First-principles data

| Formula | System | Method | Remark | Molecular adsorption energy (negative if bound) [eV] |
|---|---|---|---|---|
| amorphous SiO2 with 4.1 OH per 100 Å² of surface | tetrakis(dimethylamido)hafnium adsorbed on a full inhibitor layer of 2,2,6,6-tetramethyl-3,5-heptanedione (enol) (bound by Hthd + OH* → C11H19O2* + H2O; 1.4 per nm²), A = 1.45 nm² per cell | HSE06-D3(BJ)//r2SCAN+rVV10 | not checked against measurements; one patch of a glass that a learned potential made; the reference layer relaxed to a lower form; the slab has a lower form | -0.90 |